Simulation summary

* Zr4Mo4CN7 (space group Pm), neutral nitrogen interstitial (N_i), calculated in a cell of 32 atoms: DFT-HSE06 DOS within ~0.4 eV of E_F 0.240 states/eV per atom
* LaPt4Au8 (space group I4/mmm): MN15-L DOS within ~0.4 eV of E_F 0.368 states/eV per atom
* Zr3FeAl3Si2 (space group P31m), neutral Si vacancy, 27-atom cell: DFT-r2SCAN DOS within ~0.4 eV of E_F 0.544 states/eV per atom
* AgCu2Al4 (space group R-3m), zinc incorporated on the aluminum sublattice (ZnAl) (next to 12 Al), 1-in-16 replacement: r2SCAN+SOC DOS within ~0.4 eV of E_F 0.259 states/eV per atom
* AgCuO2 (space group P6_3/mmc): DFT-HSE06 DOS within ~0.4 eV of E_F 0.017 states/eV per atom, highest spin moment of any atom 1.063 μB
* lacunar spinel V4AlS8 (space group F-43m), bromine incorporated on the sulfur sublattice (Br_S) (4-fold site), 1-in-16 replacement: DFT-PBEsol DOS within ~0.4 eV of E_F 0.523 states/eV per atom, spin polarisation in the vicinity of the Fermi level 9.41 %, total spin magnetic moment of the cell 2.906 μB, highest spin moment of any atom 0.672 μB
* Nb2C (space group P-3m1), germanium incorporated on the carbon sublattice (GeC), 1-in-9 replacement: AM05 DOS within ~0.4 eV of E_F 0.552 states/eV per atom
* Cu2GeTe3 (space group Cc): HISS DOS within ~0.4 eV of E_F 0.032 states/eV per atom
* La2CuGa4Al3 (space group P-4m2), neutral Al vacancy (5-fold site), 30-atom cell: DFT-r2SCAN (remark: doubtful: the average over energy may be far from the value at the Fermi level itself, and can even change the other way) DOS within ~0.4 eV of E_F 0.287 states/eV per atom
* inverse Heusler Fe2CoGe: TM DOS within ~0.4 eV of E_F 0.543 states/eV per atom, spin polarisation in the vicinity of the Fermi level 15.36 %, highest spin moment of any atom 2.647 μB
* PdAu2Zn2 (space group R-3m), neutral vacant palladium site (VPd), calculated in a cell of 35 atoms: OFR2 DOS within ~0.4 eV of E_F 0.260 states/eV per atom
* Sc4PtIn3 (space group P4/mmm), neutral vacant scandium site (VSc) (12-fold site), calculated in a cell of 32 atoms: r2SCAN+SOC DOS within ~0.4 eV of E_F 0.717 states/eV per atom
* HfTiMoPd (space group P4mm): LAK DOS within ~0.4 eV of E_F 0.646 states/eV per atom
* Pt2CuAl (space group P4/mmm), scandium incorporated on the copper sublattice (ScCu), 1-in-8 replacement: SG4 DOS within ~0.4 eV of E_F 0.260 states/eV per atom
* AgRhF5 (space group C2/c): optPBE-vdW DOS within ~0.4 eV of E_F 0.692 states/eV per atom, spin polarisation in the vicinity of the Fermi level -33.76 %, highest spin moment of any atom 0.456 μB
* AuSn2Sb (space group R-3m), neutral gold on the tin site (AuSn), calculated in a cell of 28 atoms: EV93 DOS within ~0.4 eV of E_F 0.472 states/eV per atom
* Ca2LaIn9 (space group P4/mmm), zinc incorporated on the indium sublattice (ZnIn) (site 4 of 4), 1-in-18 replacement: DFT-r2SCAN DOS within ~0.4 eV of E_F 0.458 states/eV per atom
* In3Ga2AlN3As3 (space group Cm): WC DOS within ~0.4 eV of E_F 0.140 states/eV per atom
* Ta2Ru3Pd3 (space group Pmmm), In substituting for Pd (next to 2 Pd, 6 Ru and 4 Ta), 1 in 12: r2SCAN+SOC DOS within ~0.4 eV of E_F 0.645 states/eV per atom
* TiWCo8Al2 (space group P3m1), neutral vacant cobalt site (VCo) (site 4 of 4), calculated in a cell of 36 atoms: DFT-r2SCAN DOS within ~0.4 eV of E_F 0.882 states/eV per atom, spin polarisation in the vicinity of the Fermi level -33.11 %, total spin magnetic moment of the cell 37.08 μB, highest spin moment of any atom 1.819 μB
* HfNbSn2S8 (space group P3m1), bromine incorporated on the sulfur sublattice (BrS) (site 7 of 8), 1-in-24 replacement: r2SCAN+D3(BJ) (remark: doubtful: the cells may differ in a second way, such as a distortion that only some of them made, so their differences needn't come from the stated change) DOS within ~0.4 eV of E_F 0.289 states/eV per atom
* VPt3S8 (space group P-3m1), Bi substituting for Pt (site 1 of 2), 1 in 9: SOGGA DOS within ~0.4 eV of E_F 0.320 states/eV per atom, spin polarisation in the vicinity of the Fermi level 55.76 %, highest spin moment of any atom 1.224 μB
* Hf4SiC2 (space group P2_1/m), neutral vacant hafnium site (VHf) (16-fold site), calculated in a cell of 28 atoms: DFT-HSE06 DOS within ~0.4 eV of E_F 0.351 states/eV per atom
* Ag3Cu2 (space group P4mm), platinum incorporated on the copper sublattice (PtCu) (site 4 of 4), 1-in-16 replacement: DFT (LDA) DOS within ~0.4 eV of E_F 0.284 states/eV per atom
* Rh6PtGa (space group C2/m), neutral Ga-on-Rh antisite (next to 2 Ga, 2 Pt and 8 Rh), 32-atom cell: DFT-PBEsol DOS within ~0.4 eV of E_F 1.137 states/eV per atom
* Ba2Nb5O9 (space group P4/mmm), hafnium incorporated on the niobium sublattice (HfNb) (4-fold site), 20% Hf-doped: DFT-HSE06 DOS within ~0.4 eV of E_F 0.149 states/eV per atom
* Mo2CSi (space group P-6m2), Nb substituting for Mo, 1 in 18: DFT-HSE06 DOS within ~0.4 eV of E_F 0.365 states/eV per atom
* tau-MnAl (space group P4/mmm), Ta substituting for Mn, 1 in 16: DFT-HSE06 DOS within ~0.4 eV of E_F 0.384 states/eV per atom, spin polarisation in the vicinity of the Fermi level -33.57 %, highest spin moment of any atom 4.135 μB
* Ti3NiS6 (space group R-3), platinum incorporated on the titanium sublattice (PtTi) (site 2 of 2), 8.33% Pt-doped: BEEF-vdW DOS within ~0.4 eV of E_F 0.544 states/eV per atom
* Ca2Cu3NiAs4 (space group P-4m2): rMS-RPBEl DOS within ~0.4 eV of E_F 0.373 states/eV per atom
* Zr3S3Se2Te (space group P3m1), phosphorus incorporated on the selenium sublattice (PSe) (site 2 of 2), 12.5% P-doped: HSE06+D3(BJ) DOS within ~0.4 eV of E_F 0.087 states/eV per atom
* Sc3CoIn (space group P63/mmc), Ni substituting for Co, 1 in 6: DFT-HSE06 DOS within ~0.4 eV of E_F 0.578 states/eV per atom